* second transition state in the aqueous cleavage of the Si-H bond of SiH(SiH3)(OH)-H (a cluster model of silicon) by water, 3 further explicit waters, in pure water, associative path; at this point: Si-H breaks and H transfer: ωB97M-V/SMD//B3LYP-D4 bond order (Wiberg) of the Si–H linkage to the departing fragment 0.35, central Si atomic charge (IAO) 1.11 e, IAO charge on the leaving H -0.29 e
* first transition state in the aqueous oxidation of the Si-H bond of Si(SiH3)3-H (a cluster model of silicon) by HO2⁻, 4 further explicit waters, etchant at 1 mol/L, multistep oxidation; at this point: Si-O forms: ωB97M-V/SMD//B3LYP-D4 bond order (Wiberg) of the Si–H linkage to the departing fragment 0.83, central Si atomic charge (IAO) 0.11 e, IAO charge on the leaving H -0.22 e, bond order (Wiberg) of the nascent Si–O bond 0.16
* the first transition state in the aqueous oxidation of the Si-H bond of Si(OH)3-H by H2O2 with NH3, 3 further explicit waters, etchant at 1 mol/L, its parts already together, multistep oxidation; at this point: Si-O forms: ωB97M-V/SMD//B3LYP-D4 bond order (Wiberg) of the Si–H linkage to the departing fragment 0.81, central Si atomic charge (IAO) 1.67 e, IAO charge on the leaving H -0.25 e, bond order (Wiberg) of the nascent Si–O bond 0.16